{"formula": "a-SiCN:H with 39 at.% H (modeled as Si36N22C28H54)", "case": "reaction Si-H + H2 → Si-H + H2 of one molecule with one Si-H bond, at one 1.48 Å bond picked for a low transition state, with the attacked Si bonded to 1 H and 3 C, and the leaving H to 1 Si, at the transition state", "xc": "r²SCAN+rVV10", "remark": "the glass is a bond-switching model; other bonds change too; the highest of 2 saddles", "distance of the departing hydrogen atom from the attacked silicon atom [Å]": 1.96, "r(Si_attacked–H_mol) for the molecule's attacking atom [Å]": 2.79, "distance between the attacking H of the molecule and the transferred H [Å]": 1.31, "internuclear distance r between the leaving and transferred H atoms [Å]": 0.82}